Crystal; Method; Remark; Result
trigonal Sc2C(0001) on orthorhombic ZrSi2(021); r2SCAN+rVV10; -; "work of separation 2.89 J/m^2; shortest interfacial contact distance 2.52 Å; ΔΦ (Sc2C relative to ZrSi2) -0.58 eV"
Pt2Si in contact with Ga2AsSb(001); r2SCAN with HSE06 band edges; "this method failed a lab check: a barrier's change between two contacts on one III–V crystal; this method failed a lab check: a barrier's change between two nitrides or other such compounds on Si or Ge"; "barrier height Φ_Bn 0.12 eV; barrier height Φ_Bp 0.29 eV"
tetragonal PbBrF(001) on rhombohedral GaGeTe(0001); r2SCAN+rVV10; -; "work of separation 0.18 J/m^2; shortest interfacial contact distance 3.79 Å; interface dipole 0.07 eV"
VP in contact with GaAs(100); r2SCAN with HSE06 band edges; this method failed its lab check; "barrier height Φ_Bn 0.62 eV; barrier height Φ_Bp 0.61 eV"